Calculated properties

1. bare monoclinic-phase HfO2 (-111) substrate, surface Hf atom (bonded to 6 O, and to I of the adsorbate; 1.3 Å below the adsorbate-free surface's top heavy atom) beside reacted HI (split into I (on Hf) and H (on O)), at a coverage of 0.76/nm²: HSE06 ΔSCF on r2SCAN+rVV10 geometries (remark: its lab check passed, but had no case like this; other products may be lower; less sure for a transition metal in a compound) Hf 4f7/2 chemical shift referenced to the substrate's own Hf 4f7/2 line 0.02 eV